Cl2Hg3O2 (P21/c, monoclinic) by HSE06 + spin-orbit coupling => intrinsic σ/τ along the most conductive axis at 900 K 0.0043 ×10¹⁸ per Ω m s, second-highest principal conductivity over scattering time at 900 K without doping 0.0039 ×10¹⁸ per Ω m s, undoped electrical conductivity over relaxation time along the third principal axis at 900 K 0.0035 ×10¹⁸ per Ω m s
BaSrGaGeN (P21/m) by r²SCAN + spin-orbit coupling (remark: The undoped crystal's own electrons and holes change the coefficient by 10 μV/K or more up to 10¹⁹ per cm³ at 300 K, up to 10²⁰ at 600 K and up to 10²⁰ at 900 K, and the second set's often at heavier doping and lower temperature too. Those values hang on the gap, and on giving electrons and holes the same relaxation time. r2SCAN usually makes a gap too narrow. HSE06 gives these bands a gap of 0.37 eV) => intrinsic σ/τ at 300 K 0.47 ×10¹⁸ per Ω m s, intrinsic σ/τ at 600 K 3.2 ×10¹⁸ per Ω m s, intrinsic σ/τ at 900 K 7.5 ×10¹⁸ per Ω m s
Cu2HgS4Sn (Pmn21, orthorhombic) by r²SCAN + spin-orbit coupling (remark: The undoped crystal's own electrons and holes change the coefficient by 10 μV/K or more up to 10¹⁹ per cm³ at 300 K, up to 10²⁰ at 600 K and up to 10²⁰ at 900 K, and the second set's often at heavier doping and lower temperature too. Those values, of which some even have their sign reversed, hang on the gap, and on giving electrons and holes the same relaxation time. r2SCAN usually makes a gap too narrow. HSE06 gives these bands a gap of 0.74 eV) => intrinsic σ/τ at 300 K 0.49 ×10¹⁸ per Ω m s, intrinsic σ/τ at 600 K 1.6 ×10¹⁸ per Ω m s, intrinsic σ/τ at 900 K 3.1 ×10¹⁸ per Ω m s
Sc2GeSe4 (Fd-3m) by HSE06 + spin-orbit coupling => intrinsic σ/τ at 600 K 0.00030 ×10¹⁸ per Ω m s, intrinsic σ/τ at 900 K 0.024 ×10¹⁸ per Ω m s
PSbSnZn (Cc, monoclinic) by HSE06 + spin-orbit coupling => intrinsic σ/τ at 600 K 0.00049 ×10¹⁸ per Ω m s, intrinsic σ/τ at 900 K 0.021 ×10¹⁸ per Ω m s
AgMgTe3Y (P21/m, monoclinic) by HSE06 + spin-orbit coupling => intrinsic σ/τ at 600 K 0.00078 ×10¹⁸ per Ω m s, intrinsic σ/τ at 900 K 0.026 ×10¹⁸ per Ω m s
Mg2O8Pt3 (C2/m, monoclinic) by r²SCAN + spin-orbit coupling => intrinsic σ/τ along the most conductive axis at 900 K 0.00034 ×10¹⁸ per Ω m s, second-highest principal conductivity over scattering time at 900 K without doping 0.00020 ×10¹⁸ per Ω m s, undoped electrical conductivity over relaxation time along the third principal axis at 900 K 0.00019 ×10¹⁸ per Ω m s
AlSb (P42/mnm, tetragonal) by HSE06 + spin-orbit coupling => intrinsic a-axis conductivity normalised by the relaxation time τ at 600 K 7.4e-05 ×10¹⁸ per Ω m s, intrinsic a-axis conductivity normalised by the relaxation time τ at 900 K 0.0053 ×10¹⁸ per Ω m s, c-axis electrical conductivity per relaxation time σ/τ of the undoped material at 600 K 4.4e-05 ×10¹⁸ per Ω m s, c-axis electrical conductivity per relaxation time σ/τ of the undoped material at 900 K 0.0039 ×10¹⁸ per Ω m s